Simulation summary

gas-phase reaction BH2(OtBu) → BH + tBuOH
functional: PBE0-D3(BJ)
remark: not checked against measurements
298 K reaction enthalpy: 510.7 kJ mol⁻¹
reaction entropy at 298 K and 1 bar: 148 J/(mol K)

oxidative addition reaction [Ru(tmm)(CO)2] + NH3 → [RuH(NH2)(tmm)(CO)2] in the gas phase, tmm: trimethylenemethane
functional: ωB97M-V//ωB97X-D3(BJ)
remark: this method missed its lab check on transition metals' reaction enthalpies; a species has a lower, rearranged form
ΔHr(T = 298 K): 93.5 kJ mol⁻¹
Gibbs free energy change for the reaction at 100 °C and 1 bar: 148.1 kJ mol⁻¹
Gibbs free energy change for the reaction at 200 °C and 1 bar: 162.7 kJ mol⁻¹
Gibbs free energy change for the reaction at 300 °C and 1 bar: 176.9 kJ mol⁻¹
Gibbs free energy change for the reaction at 400 °C and 1 bar: 191.0 kJ mol⁻¹

gas-phase reaction Bi(OtBu)3 + HF → BiF(OtBu)2 + tBuOH
functional: ωB97M-V//PBE0-D3(BJ)
remark: not checked against measurements
298 K reaction enthalpy: -43.1 kJ mol⁻¹
Gibbs energy change on reaction at 298 K and 1 bar: -56 kJ mol⁻¹
Gibbs energy change on reaction at 500 K and 1 bar: -67 kJ mol⁻¹
Gibbs energy change on reaction at 700 K and 1 bar: -78 kJ mol⁻¹

gas-phase reaction Zn(C2H5)Br → Zn(C2H5) + Br
functional: ωB97M(2)//PBE0-D3(BJ)
remark: not checked against measurements
ΔHr(T = 298 K): 402.3 kJ mol⁻¹

SiF4 + HI → SiF3I + HF (gas-phase protonolysis)
functional: CCSD(T)//ωB97X-D3(BJ)
ΔHr(T = 298 K): 86.1 kJ mol⁻¹

gas-phase reaction TiEt4 → TiHEt3 + C2H4
functional: CCSD(T)//PBE0-D3(BJ)
remark: not checked against measurements
298 K reaction enthalpy: 132.0 kJ mol⁻¹

gas-phase silylation Ru(acac)2(CO)2 + Si2H6 → Ru(SiH3)(acac)(CO)2 + SiH3OC(CH3)(CHC(CH3)(O)), acac: acetylacetonate
functional: PW6B95-D3(BJ)//ωB97X-D3(BJ)
remark: not checked against measurements
ΔHr(T = 298 K): -36.6 kJ mol⁻¹

the gas-phase reaction Al(iPr-amd)(C2H5)2 → Al(CH3CH(CH3)NC(CH2)NCH(CH3)CH3)(C2H5) + C2H6, iPr-amd: N,N'-diisopropylacetamidinate
functional: optB88-vdW//PBE0-D3(BJ)
remark: not checked against measurements
ΔHr(T = 298 K): 133.6 kJ mol⁻¹

the gas-phase reaction Al(CH3CH(CH3)O)(CH3)2 + Si(OH)(OSiH3)3 → Al(CH3CH(CH3)O)(CH3)(OH) + Si(CH3)(OSiH3)3, second reactant: a molecular model of a lone silanol; surface modeled: silica
functional: PBE0-D3(BJ)//ωB97X-D3(BJ)
remark: not checked against measurements
ΔHr(T = 298 K): -35.1 kJ mol⁻¹

the gas-phase reaction BH3 → BH + H2
functional: r2SCAN+rVV10//PBE0-D3(BJ)
remark: not checked against measurements
ΔHr(T = 298 K): 368.2 kJ mol⁻¹

gas-phase silylation Al(CH3CH(CH3)O)(CH3)2 + SiH4 → Al(CH3CH(CH3)O)(SiH3)(CH3) + CH4
functional: PW6B95-D3(BJ)//ωB97X-D3(BJ)
remark: not checked against measurements
ΔHr(T = 298 K): -8.5 kJ mol⁻¹

gas-phase reaction Al(CH3CH(CH3)O)(C2H5)2 → Al(CH3CH(CH3)O)(C2H5) + C2H5
functional: CCSD(T)//PBE0-D3(BJ)
remark: not checked against measurements
ΔHr(T = 298 K): 319.6 kJ mol⁻¹

the gas-phase reaction Al(CH3CH(CH2)CH3)2Cl → Al(CH3CH(CH2)CH3)2 + Cl
functional: ωB97M-V//PBE0-D3(BJ)
remark: not checked against measurements
ΔHr(T = 298 K): 525.4 kJ mol⁻¹

gas-phase reaction WOBr4 + NH3 → WOBr3(NH2) + HBr
functional: r2SCAN-D4//PBE0-D3(BJ)
remark: not checked against measurements
298 K reaction enthalpy: 28.1 kJ mol⁻¹

gas-phase reaction Ru(hfac)2(CO)2 → Ru(hfac)(CO)2 + hfac, hfac: hexafluoroacetylacetonate
functional: optB88-vdW//PBE0-D3(BJ)
remark: not checked against measurements
ΔHr(T = 298 K): 358.3 kJ mol⁻¹

the gas-phase reaction SiHMe3 + HF → SiHMe2F + CH4
functional: ωB97M(2)//PBE0-D3(BJ)
298 K reaction enthalpy: -146.2 kJ mol⁻¹